Calculated properties

Task: estimate the DFT-PBE result for the (001) α-Fe surface (7.2 Å thick layer).
Answer: density of states within about 0.2 eV of the Fermi level 1.177 states/eV per atom, spin polarisation near the Fermi level -29.72 % and largest spin moment on one atom 2.893 μB

Q: What does MACE-MPA-0 (machine-learned potential) give for trigonal NbSiC2 (space group P3m1)?
A: The energy of formation is 0.0 eV/atom.

Task: estimate the DFT-PBEsol result for a (110) thin film of Si2N2O (thickness t ≈ 9 Å).
Answer: ionization energy 6.7 eV

Q: What does DFT (LDA) give for the (0001) surface of hexagonal La2O3 (space group P-3m1) (18.5 Å film)?
A: The electron affinity is 2.1 eV.
Experimentally, La2O3 (P-3m1) has an electron affinity of 1.9 eV.

Task: estimate the DFT-PBE result for tetragonal Al3PAs2 (space group I-4m2).
Answer: static permittivity 11

Q: What does DFT-PBEsol give for Ni substituting for Pt in RhPt (space group R-3m) (6.25% Ni)?
A: The density of states within about 0.4 eV of the Fermi level is 1.564 states/eV per atom.

Q: What does DFT (LDA) give for the (11-20) surface of α-NaFeO2-type SrHfN2 (space group R-3m) (6.6 Å film)?
A: The theoretical smallest direct gap is 0.937 eV.

Q: What does mBJ give for neutral H_i in rutile TiO2 (space group P4_2/mnm) (24 atoms per supercell)?
A: The theoretical widest gap near the Fermi level is 2.918 eV and the theoretical gap between filled and empty levels is 0.000 eV.
In the lab, undoped TiO2 (rutile, P42/mnm) shows a band gap of 3.0 eV.